LDA predicts that Ga-doped Si(001) with −1.5% applied strain in As ambient (Δμ_As = −0.08 eV) has a γ of 0.445 J m⁻², a Δμ at which the surface clears of -0.950 eV, an average surface stress of 1.88 N/m, a separation from the nearest phase boundary of 0.87 eV and an energy change upon segregation ΔE_seg of -0.239 eV.